crystal  symmetry  system  method  remark  result
wurtzite AlN  P63mc  N on Al's site, charge -1, spin 1/2, about Cs symmetry, nucleus: N with 2 N at 1.45 Å, part of the defect and with the most spin  HSE  -  atomic p spin population ρ$_p$ (PAW sphere) 0.463 electrons
interstitial H near the interface of monoclinic ZrO2(001) on amorphous SiO2  -  0.9 Å into the amorphous SiO2 from interface 1, bonded to 1 O at charge +1, bonded to 1 Si at charge -1  HISS  one site in one model; includes a wider rearrangement of the stack; the H stays a proton, with its electrons on the stack's own atoms; its depth differs with its charge; the same calculation in HSE06 missed its lab check  U_eff (q = 0) -2.48 eV
germanium dangling bond with two Ge neighbors and one O neighbor, near the interface between Ge(001) and GeO$_2$  -  0.9 Å into the Ge from interface 1, total charge +1, reaction: Ge-H + H in a bond of the channel → bare Ge + H2  HISS  one path at one site in one model; not checked against measurements  relative energy of the initial configuration (zero: isolated neutral dangling bond + gaseous H$_2$ + hole at the top of the Ge valence band) -0.03 eV; final-state energy E$_{FS}$ measured from the separated neutral dangling bond, gas-phase H$_2$ and hole at the top of the Ge valence band 0.08 eV
O vacancy near the interface of monoclinic HfO$_2$(001) on amorphous SiO$_2$  -  2.2 Å into the amorphous SiO2 from interface 1, total charge 0, reaction: Si-Si + H2O → Si-OH + H-Si  HISS + transition-state theory with a kT/h prefactor  one path at one site in one model; a route with other bond changes is lower; an end point may not be fully relaxed; not checked against measurements  base-10 logarithm of the zero-point-corrected forward rate in s⁻¹ at 125 °C -6.9; base-10 logarithm of the zero-point-corrected forward rate in s⁻¹ at 400 °C 1.4; log10(k$_{reverse}$ [s⁻¹]) at 125 °C, incl. ZPE -21.7; log10(k$_{reverse}$ [s⁻¹]) at 400 °C, incl. ZPE -7.3